Calculated properties

compound, system, theory, N-N distance in the transition state (breaking bond) [Å], magnitude of the transition state's imaginary frequency (rigid slab) [cm-1], net Bader charge on the adsorbate in the transition state [e], zero-point correction to the forward barrier [eV]
the reaction N2H4* → 2 NH2* on Ir(111) precovered with 1.9 (EtCp) per nm², 1.61 nm² cell, rev-vdW-DF2, 1.81, 384, 0.02, -0.08